Simulation summary

r2SCAN-D4//ωB97X-D3(BJ) predicts that the gas-phase dissociation InF3(NCMe) → InF3 + MeCN (NCMe: acetonitrile) (remark: not checked against measurements) has a bond dissociation energy at 0 K of 1.14 eV.

ωB97M-V//ωB97X-D3(BJ) gives the reaction CH<sub>2</sub>NH<sub>2</sub>(g) → NH<sub>2</sub>CH(g) + H(g) (parent molecule: aminomethyl radical) (remark: not checked against measurements) a bond dissociation energy at 0 K of 3.07 eV.